Simulation summary

| formula | space group | case | method | remark | surface formation energy [J m⁻²] |
|---|---|---|---|---|---|
| TaAs2 | I4/mmm | (110) surface, 9.6 Å film | MS1 | doubtful: it includes the strain energy of another functional's geometry | 0.73 |
| CuAgCo2 (100) surface | I4/mmm | film 3.6 angstroms in thickness | HISS | doubtful: it includes the strain energy of another functional's geometry | 1.21 |
| Ni5Pt4 (110) surface | C2/m | film 10.0 angstroms in thickness | HSE06 | doubtful: it includes the strain energy of another functional's geometry | 1.70 |
| SnPb3Se4 (100) surface | I4/mmm | film 9.1 angstroms in thickness | LDA | doubtful: it includes the strain energy of another functional's geometry | 0.33 |